Simulation summary

GGA-PBEsol run on CsRbIrCl4Br2 (I-4m2), +3.6% (001) biaxial strain, out-of-plane dimension fixed finished: spin polarisation near the Fermi level = -70.66 %, largest spin moment on one atom = 0.535 μB, energy relative to the unstrained cell = 6.234 meV/atom, mean in-plane stress, positive in tension = 0.835 GPa
mBEEF run on Fr2CuCl5 (P4/mmm) finished: spin polarisation near the Fermi level = 58.01 %, largest spin moment on one atom = 0.565 μB